When hexagonal TiS (No. 187) is calculated with derived from ABINIT (r2SCAN) and from the RPA on formation and cohesion (on PBE's orbitals), the correction by the RPA to the formation energy is 0.04 eV per atom.
We ran derived from our DFT code (r2SCAN) and from the RPA on formation and cohesion (on PBE's orbitals) on rock-salt LaSb and found that its correction by the RPA to the formation energy is 0.16 eV per atom.
When alpha-BeH2 is calculated with derived from our DFT code (r2SCAN) and from the RPA on formation and cohesion (on PBE's orbitals), the correction by the RPA to the formation energy is -0.02 eV per atom.
We ran derived from ABINIT (r2SCAN) and from the RPA on formation and cohesion (on PBE's orbitals) on B2 TiRu and found that its correction by the RPA to the formation energy is 0.05 eV per atom.
We ran derived from our DFT code (r2SCAN) and from the RPA on formation and cohesion (on PBE's orbitals) on B2 ZrRu and found that its correction by the RPA to the formation energy is 0.05 eV per atom.
We ran derived from our DFT code (r2SCAN) and from the RPA on formation and cohesion (on PBE's orbitals) on half-Heusler ScNiSb (No. 216) and found that its correction by the RPA to the formation energy is 0.01 eV per atom.
When rhombohedral ZrTiN2 (No. 166) is calculated with derived from our DFT code (r2SCAN) and from the RPA on formation and cohesion (on PBE's orbitals), the correction by the RPA to the formation energy is 0.14 eV per atom.
When tetragonal Zr2Zn (No. 139) is calculated with derived from our DFT code (r2SCAN) and from the RPA on formation and cohesion (on PBE's orbitals), the correction by the RPA to the formation energy is 0.01 eV per atom.
We ran derived from our DFT code (r2SCAN) and from the RPA on formation and cohesion (on PBE's orbitals) on alpha-LiAlH4 (No. 14) and found that its correction by the RPA to the formation energy is -0.01 eV per atom.
We ran derived from our DFT code (r2SCAN) and from the RPA on formation and cohesion (on PBE's orbitals) on rock-salt ScBi (No. 225) and found that its correction by the RPA to the formation energy is 0.05 eV per atom.
When cubic perovskite SrPdH3 is calculated with derived from our DFT code (r2SCAN) and from the RPA on formation and cohesion (on PBE's orbitals), the correction by the RPA to the formation energy is 0.10 eV per atom.